DFT results

| formula | space group | method | remark | total magnetic moment per atom [μB/atom] |
|---|---|---|---|---|
| Ba24Sr11InO36 | Pm, #6 | DFT-r2SCAN | the magnetic order is undecided | 0.01 |